- MgY2Ag [No. 99]: PET-OMat-S (machine-learned potential) elastic tensor component C44 28.84 GPa, νH 0.300, polycrystalline P-wave velocity 3.814 km/s, S-wave velocity of the polycrystalline material 2.039 km/s, Debye temperature from elastic constants 229.7 K
- Sr3CdIn2 [P4/mmm]: PET-OMat-S (machine-learned potential) elastic tensor component C44 24.79 GPa, νH 0.276, polycrystalline P-wave velocity 3.053 km/s, S-wave velocity of the polycrystalline material 1.697 km/s, Debye temperature from elastic constants 173.9 K